First-principles data

clean m-HfO2(-111), C atom (in C3H5O2; bonded to 3 H and C) of reacted EtCOOH (split into C3H5O2 (on Hf) and H (on O)), coverage 0.76 per nm² by r2SCAN ΔSCF on r2SCAN+rVV10 geometries (remark: its lab check passed, but had no case like this; other products may be lower) → core-level C 1s binding energy (from the vacuum level of the adsorbate-free surface, calibrated to one measured line) 290.18 eV
bare (110)-oriented molybdenum surface, C atom (bonded to 3 H and N; C-N 1.47 Å; one of 7 alike) of intact adsorbed Mo(NMe2)4, coverage 0.89 per nm² by PBEsol ΔSCF on r2SCAN+rVV10 geometries (remark: its lab check passed, but had no case like this; partly dissociated, with a bond stretched by over 18%) → core-level C 1s binding energy (from the Fermi level, calibrated to one measured line) 285.28 eV
bare (110)-oriented tungsten surface, C atom (in C12H30MoN4; bonded to 3 H and C; one of 6 alike) of reacted Mo(NtBu)2(NMe2)2 (split into C10H24MoN3 (on W) and C2H6N (on W)), coverage 0.67 per nm² by PBEsol ΔSCF on r2SCAN+rVV10 geometries (remark: its lab check passed, but had no case like this; other products may be lower) → core-level C 1s binding energy (from the Fermi level, calibrated to one measured line) 284.34 eV
bare Co(0001), C atom (bonded to H, 2 C and Co; one of 2 alike) of intact adsorbed CoCp2, coverage 1.19 per nm² by RPBE ΔSCF on r2SCAN+rVV10 geometries (remark: its lab check passed, but had no case like this; partly dissociated, with a bond stretched by over 18%; at best metastable, as a reacted form is lower) → core-level C 1s binding energy (from the Fermi level, calibrated to one measured line) 284.05 eV
α-cristobalite SiO2(101) slab with single (Q3) silanols at a coverage of 4.9 nm⁻², C atom (in C8H17FeN2; bonded to H, N and 2 C; one of 2 alike) of the adsorbed product of the step O-H* + Fe(iPr-amd)2 → O-Fe(iPr-amd)* + HiPr-amd (iPr-amd = N,N'-diisopropylacetamidinato), coverage 0.61 per nm² by r2SCAN ΔSCF on r2SCAN+rVV10 geometries (remark: its lab check passed, but had no case like this; the product may have lower forms; less sure, as electrons probably drifted into a level that the hole pulls down) → core-level C 1s binding energy (from the vacuum level of the adsorbate-free surface, calibrated to one measured line) 290.89 eV
chlorine-terminated silicon (111) with one chlorine atom on each outermost silicon atom, C atom (in C4H10AlO; bonded to H, O and 2 C) of reacted AlMe2(OiPr) (split into C4H10AlClO (with Cl from the slab, with no bond to the surface) and CH3 (on Si)), coverage 0.87 per nm² by HSE06 ΔSCF on r2SCAN+rVV10 geometries (remark: its lab check passed, but had no case like this; other products may be lower) → core-level C 1s binding energy (from the vacuum level of the adsorbate-free surface, calibrated to one measured line) 291.23 eV
hydroxylated m-ZrO2(-111) at a bridging OH coverage of 4.5 nm⁻², C atom (bonded to 3 C and Pt) of intact adsorbed Pt(MeCp)Me3, coverage 0.75 per nm² by r2SCAN ΔSCF on r2SCAN+rVV10 geometries (remark: its lab check passed, but had no case like this) → core-level C 1s binding energy (from the vacuum level of the adsorbate-free surface, calibrated to one measured line) 289.76 eV
distorted form of the adsorbate-free c-TaN(100) surface, C atom (bonded to 3 H and C) of intact adsorbed EtCOOH, coverage 0.65 per nm² by PBEsol ΔSCF on r2SCAN+rVV10 geometries (remark: its lab check passed, but had no case like this; the thin slab distorts; the surface is metastable, as it has a lower form; the slab is probably too thin, so it may be 0.4 eV off; at best metastable, as a reacted form is lower) → core-level C 1s binding energy (from the Fermi level, calibrated to one measured line) 285.70 eV
bare Cu2O(111), C atom (bonded to 3 H and O) of intact adsorbed MeOH, coverage 0.81 per nm² by r2SCAN ΔSCF on r2SCAN+rVV10 geometries (remark: its lab check passed, but had no case like this; another termination may be more stable; the surface is metastable, as it has a lower form; includes a rearrangement of the slab; less sure, as electrons probably drifted into a level that the hole pulls down) → core-level C 1s binding energy (from the vacuum level of the adsorbate-free surface, calibrated to one measured line) 292.02 eV
bare (111)-oriented platinum surface, C atom (in CH2O; bonded to 2 H and O, and to Pt of the surface) of the adsorbed product of the step OMe* → H2C=O* + H* (earlier: OMe is adsorbed alone), coverage 0.94 per nm² by RPBE ΔSCF on r2SCAN+rVV10 geometries (remark: the program warned about the relaxation's electronic state; the product may have lower forms) → core-level C 1s binding energy (from the Fermi level, calibrated to one measured line) 284.59 eV
hydroxylated bixbyite In2O3(111) surface with 3.4 bridging OH groups per nm², C atom (in C5HF6O2; bonded to O and 2 C; one of 2 alike) of reacted hexafluoroacetylacetone (enol) (split into C5HF6O2 (on In) and H (on O)), coverage 0.56 per nm² by HSE06 ΔSCF on r2SCAN+rVV10 geometries (remark: its lab check passed, but had no case like this; other products may be lower; less sure, as electrons probably drifted into a level that the hole pulls down) → core-level C 1s binding energy (from the vacuum level of the adsorbate-free surface, calibrated to one measured line) 292.17 eV
clean p(2×2)-reconstructed Si0.5Ge0.5(100) surface with asymmetric dimers, C atom (bonded to 2 H and C, and to Si of the surface) of intact adsorbed C2H4, coverage 0.82 per nm² by HSE06 ΔSCF on r2SCAN+rVV10 geometries (remark: one random arrangement of the alloy) → core-level C 1s binding energy (from the vacuum level of the adsorbate-free surface, calibrated to one measured line) 288.73 eV
bare β-Si3N4(0001), C atom (bonded to H and 2 C, and to Si of the surface) of intact adsorbed HfCp(NMe2)3, coverage 0.67 per nm² by HSE06 ΔSCF on r2SCAN+rVV10 geometries (remark: its lab check passed, but had no case like this; the surface is metastable, as it has a lower form; partly dissociated, with a bond stretched by over 18%; at best metastable, as a reacted form is lower) → core-level C 1s binding energy (from the vacuum level of the adsorbate-free surface, calibrated to one measured line) 289.98 eV
hydroxylated α-Al2O3(0001) surface with 15.3 bridging OH groups per nm², C atom (in a molecule with no bond to the surface; bonded to 3 C and Ru; one of 3 alike) of intact adsorbed (2,4-dimethylpentadienyl)(ethylcyclopentadienyl)ruthenium, coverage 0.73 per nm² by PBEsol ΔSCF on r2SCAN+rVV10 geometries (remark: its lab check passed, but had no case like this) → core-level C 1s binding energy (from the vacuum level of the adsorbate-free surface, calibrated to one measured line) 289.51 eV
bare Ru(0001), C atom (bonded to 2 H, C and Si) of intact adsorbed Si(nPr)(OMe)3, coverage 0.63 per nm² by RPBE ΔSCF on r2SCAN+rVV10 geometries (remark: its lab check passed, but had no case like this) → core-level C 1s binding energy (from the Fermi level, calibrated to one measured line) 284.33 eV
pristine TiN(100), C atom (in CO; bonded to O, and to Ti of the surface) of the adsorbed product of the step CoCp(CO)2 → Co(C5H5)(CO)* + CO*, coverage 0.86 per nm² by RPBE ΔSCF on r2SCAN+rVV10 geometries (remark: its lab check passed, but had no case like this; the product may have lower forms) → core-level C 1s binding energy (from the Fermi level, calibrated to one measured line) 285.71 eV
AlN(10-10) fully covered with Al-NH2 and N-H groups (one NH2 per top Al, one H per top N), C atom (bonded to 3 H and N; one of 8 alike) of intact adsorbed Hf(NMe2)4, coverage 1.08 per nm² by PBEsol ΔSCF on r2SCAN+rVV10 geometries (remark: its lab check passed, but had no case like this) → core-level C 1s binding energy (from the vacuum level of the adsorbate-free surface, calibrated to one measured line) 289.42 eV
clean NiSi(010) (Pnma setting, b the shortest axis), C atom (bonded to 2 H, N and C; one of 6 alike) of intact adsorbed Ta(NtBu)(NEt2)3, coverage 0.44 per nm² by PBEsol ΔSCF on r2SCAN+rVV10 geometries (remark: its lab check passed, but had no case like this; the thin slab distorts; the surface is metastable, as it has a lower form) → core-level C 1s binding energy (from the Fermi level, calibrated to one measured line) 286.26 eV
bare (111)-oriented copper surface, C atom (bonded to 3 H and C; 2.8 Å above the adsorbate-free surface's top heavy atom) of intact adsorbed dicobalt hexacarbonyl tert-butylacetylene, coverage 0.67 per nm² by PBEsol ΔSCF on r2SCAN+rVV10 geometries (remark: its lab check passed, but had no case like this; partly dissociated, with a bond stretched by over 18%) → core-level C 1s binding energy (from the Fermi level, calibrated to one measured line) 283.88 eV
(0001)-oriented hexagonal La2O3 with a hydroxylated surface carrying 10.0 OH sites per nm², C atom (in C8H20N2OTa; bonded to N and 3 C) of the adsorbed product of the step O-Ta(NtBu)(NEt2)2* + H2O → O-Ta(NtBu)(NEt2)(OH)* + HNEt2 (earlier: Ta(NtBu)(NEt2)3 binds at O-H and loses NEt2 as HNEt2), coverage 0.83 per nm² by PBEsol ΔSCF on r2SCAN+rVV10 geometries (remark: its lab check passed, but had no case like this; one of several forms of this termination; the surface is metastable, as it has a lower form; the product may have lower forms; a little less sure, as it converged slowly) → core-level C 1s binding energy (from the vacuum level of the adsorbate-free surface, calibrated to one measured line) 289.57 eV
bare InAs(110), C atom (in C2H5Zn; bonded to 2 H, C and Zn) of the adsorbed product of the step ZnEt2 → ZnEt* + Et*, coverage 0.64 per nm² by PBEsol ΔSCF on r2SCAN+rVV10 geometries (remark: its lab check passed, but had no case like this; the product may have lower forms) → core-level C 1s binding energy (from the vacuum level of the adsorbate-free surface, calibrated to one measured line) 288.66 eV
am-InGaZnO4 with a surface OH concentration of 6.9 per nm², C atom (in C2H5Al; bonded to 3 H and C) of the adsorbed product of the step O-H* + O-AlEt2* → (O)2AlEt* + C2H6 (earlier: AlEt3 monomer binds at O-H and loses Et as C2H6), coverage 0.86 per nm² by PBEsol ΔSCF on r2SCAN+rVV10 geometries (remark: its lab check passed, but had no case like this; one small patch, and a learned potential made the glass; the surface is metastable, as it has a lower form; the product may have lower forms) → core-level C 1s binding energy (from the vacuum level of the adsorbate-free surface, calibrated to one measured line) 288.95 eV
pristine GaN(10-10), C atom (bonded to 3 H and Al; one of 2 alike) of intact adsorbed AlMe3, coverage 1.01 per nm² by r2SCAN ΔSCF on r2SCAN+rVV10 geometries (remark: its lab check passed, but had no case like this; partly dissociated, with a bond stretched by over 18%; at best metastable, as a reacted form is lower) → core-level C 1s binding energy (from the vacuum level of the adsorbate-free surface, calibrated to one measured line) 288.36 eV
bare (111)-oriented aluminum surface, C atom (bonded to 2 H and C, and to Al of the surface; one of 2 alike) of intact adsorbed C2H4, coverage 0.91 per nm² by PBEsol ΔSCF on r2SCAN+rVV10 geometries (remark: its lab check passed, but had no case like this) → core-level C 1s binding energy (from the Fermi level, calibrated to one measured line) 283.24 eV
clean Ge(100)-p(2×2) with buckled dimers, C atom (bonded to 3 C) of intact adsorbed Pt(MeCp)Me3, coverage 0.78 per nm² by HSE06 ΔSCF on r2SCAN+rVV10 geometries (remark: its lab check passed, but had no case like this; partly dissociated, with a bond stretched by over 18%; at best metastable, as a reacted form is lower; less sure, as electrons probably drifted into a level that the hole pulls down) → core-level C 1s binding energy (from the vacuum level of the adsorbate-free surface, calibrated to one measured line) 289.35 eV
bare (111)-oriented rhodium surface, C atom (bonded to 3 H and C; one of 3 alike) of intact adsorbed tBuOH, coverage 1.01 per nm² by RPBE ΔSCF on r2SCAN+rVV10 geometries (remark: its lab check passed, but had no case like this) → core-level C 1s binding energy (from the Fermi level, calibrated to one measured line) 284.54 eV